Calculated properties

r²SCAN ΔSCF on r²SCAN+rVV10 geometries predicts that a C atom (in C2H6NSn; bonded to 3 H and N; one of 2 alike) of the adsorbed product of the step O-H* + (O)2Sn(NMe2)2* → (O)3Sn(NMe2)* + HNMe2 (earlier: Sn(NMe2)4 binds at O-H and loses NMe2 as HNMe2, then the grafted group loses NMe2 as HNMe2 to another O-H) on amorphous SiO2 with 4.1 OH per nm² (coverage 0.69 per nm²) (remark: not checked against measurements; one small patch, and a learned potential made the glass; the surface is metastable, as it has a lower form; the product may have lower forms) has a C 1s XPS peak shift in binding energy, referenced to the C site bonded to 3 H and N in the gas-phase TDMASn precursor of 0.34 eV, a C 1s XPS binding energy shift due to initial-state effects, relative to C attached to 3 H and N in tetrakis(dimethylamino)tin (TDMASn) vapor of 0.76 eV and a final-state (screening) part of the C 1s shift (relative to C bonded to 3 H and N in gaseous Sn(NMe2)4) of -0.42 eV.
PBEsol ΔSCF on r²SCAN+rVV10 geometries predicts that a C atom (bonded to 3 H and C) of intact adsorbed EtSH on amorphous Al2O3 with 7.2 F atoms/nm² (coverage 0.90 × 10¹⁴ cm⁻²) (remark: not checked against measurements; one small patch, and a learned potential made the glass; the surface is metastable, as it has a lower form; a bond of the surface opens) has a C 1s XPS chemical shift from C bound to 3 H and one C in gas-phase CH3CH2SH of 0.29 eV.
r²SCAN ΔSCF on r²SCAN+rVV10 geometries predicts that a C atom (in CH3Cl2Si; bonded to 3 H and Si) of reacted SiMeCl3 (split into CH3Cl2Si (on Ru) and Cl (on Ru)) on pristine Ru(0001) (coverage 0.99 × 10¹⁴ cm⁻²) (remark: not checked against measurements; other products may be lower) has a core-level C 1s binding-energy shift (relative to C bonded to 3 H and Si in gaseous SiMeCl3, after adding the adsorbate-free surface's work function) of -1.87 eV, an initial-state part of the C 1s shift (relative to C bonded to 3 H and Si in gaseous SiMeCl3, after adding the adsorbate-free surface's work function) of 0.19 eV and a final-state (screening) part of the C 1s shift (relative to C bonded to 3 H and Si in gaseous SiMeCl3, after adding the adsorbate-free surface's work function) of -2.06 eV.
HSE06 ΔSCF on r²SCAN+rVV10 geometries gives a C atom (bonded to H, 2 C and Ru; one of 7 alike) of intact adsorbed Ru(EtCp)2 on bare monoclinic HfO2(-111) (coverage 0.76 per nm²) (remark: not checked against measurements) a core-level C 1s binding-energy shift (relative to C bonded to H, 2 C and Ru in gaseous Ru(EtCp)2, 1.43, 1.43 and 2.18 Å from its heavy neighbours) of 0.14 eV.
RPBE ΔSCF on r²SCAN+rVV10 geometries predicts that a C atom (in C5H5; bonded to H and 2 C, and to Ir of the surface; one of 5 alike) of the adsorbed product of the step RuCp2 → Ru(C5H5)* + C5H5* on Ir(111), with a quarter layer of O in fcc hollows (2×2) (coverage 0.98 per nm²) (remark: not checked against measurements; the product may have lower forms) has a C 1s core-level shift relative to C bonded to H, 2 C and Ru in gas-phase RuCp2 (adsorbate-free surface's work function added) of -0.42 eV.
r²SCAN ΔSCF on r²SCAN+rVV10 geometries predicts that a C atom (bonded to 3 H and C; 3.6 Å above the adsorbate-free surface's top heavy atom) of intact adsorbed AlEt3 on clean (010) face of orthorhombic NiSi (Pnma, shortest axis b) (coverage 0.89 × 10¹⁴ cm⁻²) (remark: not checked against measurements; the thin slab distorts; the surface is metastable, as it has a lower form; at best metastable, as a reacted form is lower) has a core-level C 1s binding-energy shift (relative to C bonded to 3 H and C in gaseous AlEt3, after adding the adsorbate-free surface's work function) of -1.46 eV, an initial-state part of the C 1s shift (relative to C bonded to 3 H and C in gaseous AlEt3, after adding the adsorbate-free surface's work function) of 0.20 eV and a final-state (screening) part of the C 1s shift (relative to C bonded to 3 H and C in gaseous AlEt3, after adding the adsorbate-free surface's work function) of -1.66 eV.
r²SCAN ΔSCF on r²SCAN+rVV10 geometries gives a C atom (bonded to 3 H and C) of intact adsorbed EtOH on hydroxylated wurtzite ZnO(0001), with 5.6 bridging OH per nm² (coverage 0.92 per nm²) (remark: not checked against measurements; the slab has an unscreened polarization field; at best metastable, as a reacted form is lower; a bond of the surface opens) a core-level C 1s binding-energy shift (relative to C bonded to 3 H and C in gaseous EtOH) of -2.06 eV, an initial-state part of the C 1s shift (relative to C bonded to 3 H and C in gaseous EtOH) of -0.60 eV and a final-state (screening) part of the C 1s shift (relative to C bonded to 3 H and C in gaseous EtOH) of -1.46 eV.
r²SCAN ΔSCF on r²SCAN+rVV10 geometries predicts that a C atom (bonded to H and 2 C, and to Si of the surface; C-C 1.47 to 1.57 Å, C-surface Si 1.95 Å) of intact adsorbed aniline on clean β-Si3N4(0001) surface (coverage 0.67 × 10¹⁴ cm⁻²) (remark: not checked against measurements; the surface is metastable, as it has a lower form) has a core-level C 1s binding-energy shift (relative to C bonded to H and 2 C in gaseous aniline, 1.39 and 1.39 Å from its heavy neighbours) of 0.22 eV, an initial-state part of the C 1s shift (relative to C bonded to H and 2 C in gaseous aniline, 1.39 and 1.39 Å from its heavy neighbours) of 1.60 eV and a final-state (screening) part of the C 1s shift (relative to C bonded to H and 2 C in gaseous aniline, 1.39 and 1.39 Å from its heavy neighbours) of -1.38 eV.
PBEsol ΔSCF on r²SCAN+rVV10 geometries gives a C atom (in C6H17N3Si; bonded to 3 H and N; C-N 1.47 Å; one of 4 alike) of reacted SiH(NMe2)3 (split into C6H18N3Si (on W) and H (on W)) on pristine W(110) (coverage 0.88 × 10¹⁴ cm⁻²) (remark: not checked against measurements; other products may be lower) a C 1s core-level shift (CLS) referenced to C with 3 H and one N as bonded neighbors in the free SiH(NMe2)3 molecule, corrected by adding the work function of the adsorbate-free surface of -0.62 eV.
PBEsol ΔSCF on r²SCAN+rVV10 geometries gives a C atom (bonded to 3 H and N; one of 6 alike) of intact adsorbed SiH(NMe2)3 on (111)-oriented CoSi2 with a bare surface ending in the atomic planes Si, Co, Si (coverage 0.91 × 10¹⁴ cm⁻²) (remark: not checked against measurements; at best metastable, as a reacted form is lower; the hole is probably overscreened in this small cell) a C 1s core-level shift (CLS) referenced to C with 3 H and one N as bonded neighbors in the free SiH(NMe2)3 molecule, corrected by adding the work function of the adsorbate-free surface of 0.17 eV.
PBEsol ΔSCF on r²SCAN+rVV10 geometries gives a C atom (in C4H13N2Si; bonded to 3 H and N; C-N 1.49 Å; one of 3 alike) of reacted SiH(NMe2)3 (split into C4H13N2Si (on Si) and C2H6N (on Si)) on bare Si(100), with buckled dimers (p(2×2)) (coverage 0.85 per nm²) (remark: not checked against measurements; other products may be lower) a ΔBE(C 1s) vs. C bonded to 3 H and N in SiH(NMe2)3(g) of 0.20 eV.
PBEsol ΔSCF on r²SCAN+rVV10 geometries predicts that a C atom (bonded to 3 H and In; one of 3 alike) of intact adsorbed InMe3 on bare Cu(111) (coverage 1.14 per nm²) (remark: not checked against measurements; at best metastable, as a reacted form is lower) has a C 1s CLS (ref.: C bonded to 3 H and In in InMe3 gas, WF of adsorbate-free surface added) of -1.87 eV.
HSE06 ΔSCF on r²SCAN+rVV10 geometries predicts that a C atom (in C2H5Zn; bonded to 2 H, C and Zn) of the adsorbed product of the step O-H* + ZnEt2 → O-ZnEt* + C2H6 on hydroxylated anatase TiO2 (001) facet with 4.7 singly coordinated OH groups per nm² (coverage 0.78 × 10¹⁴ cm⁻²) (remark: not checked against measurements; the real surface's full reconstruction is left out; the product may have lower forms) has a core-level C 1s binding-energy shift (relative to C bonded to 2 H, C and Zn in gaseous ZnEt2) of -0.59 eV.